Simulation summary

With r2SCAN meta-GGA, we obtain for the (10-12) surface of Mg2NbRh3 (space group P-3m1) (ending in Mg2NbRh3 over Mg2NbRh3) a work function φ of 4.46 eV.